[DFT-HSE06] HfO2 (Pca21), C on O's site next to F on O's site, charge +2, spin 1/2, on the O site with 3 Hf at a mean 2.10 Å and the O site with 3 Hf at a mean 2.10 Å, about C1 symmetry, nucleus: O with 1 C at 1.43 Å and 2 Hf at 2.06 to 2.19 Å, 1.43 Å from the atom with the most spin (remark: the electron may be partly the host's own): a_iso(¹⁷O) = -17.1 MHz, uniaxial hyperfine constant b of the oxygen-17 nucleus (A∥ = a + 2b) = -23.1 MHz, CQ(¹⁷O) = -6.88 MHz, nuclear quadrupole coupling asymmetry η = 0.52, Voronoi spin population of the atom = 0.131 electrons, s-orbital spin population in the atom's PAW sphere = 0.003 electrons
[DFT-HSE06] quartz (SiO2) (P3_221, trigonal), Zr-Zr pair (Zr(Si)–Zr(Si)), charge +1, spin 1/2, about C1 symmetry, nucleus: O with 2 Zr at 2.10 to 2.17 Å, with the most spin: a_iso(¹⁷O) = -39.8 MHz, uniaxial hyperfine constant b of the oxygen-17 nucleus (A∥ = a + 2b) = -128 MHz, CQ(¹⁷O) = -15.1 MHz, nuclear quadrupole coupling asymmetry η = 0.23, Voronoi spin population of the atom = 0.892 electrons, s-orbital spin population in the atom's PAW sphere = 0.011 electrons
[DD-PBE0 on HSE06 geometries] β-Ga2O3 (C2/m, monoclinic), Li-Si pair (Li(Ga)–Si(Ga)), charge +1, spin 1, on the Ga site with 4 O at a mean 1.84 Å and the Ga site with 4 O at a mean 1.84 Å, about C1 symmetry, nucleus: O with 3 Ga at 1.85 to 2.00 Å, 4.93 Å from the atom with the most spin: a_iso(¹⁷O) = -16.2 MHz, uniaxial hyperfine constant b of the oxygen-17 nucleus (A∥ = a + 2b) = -10.7 MHz, CQ(¹⁷O) = 3.62 MHz, Voronoi spin population of the atom = 0.120 electrons
[PBEsol on HSE06 geometries] rock salt MgO, B-Na pair (B(Mg)–Na(Mg)), charge +1, spin 1/2, about C1 symmetry, nucleus: O with 6 Mg at 2.10 to 2.17 Å, 2.68 Å from the atom with the most spin: a_iso(¹⁷O) = -9.94 MHz, uniaxial hyperfine constant b of the oxygen-17 nucleus (A∥ = a + 2b) = -22.2 MHz, CQ(¹⁷O) = -2.36 MHz, Voronoi spin population of the atom = 0.143 electrons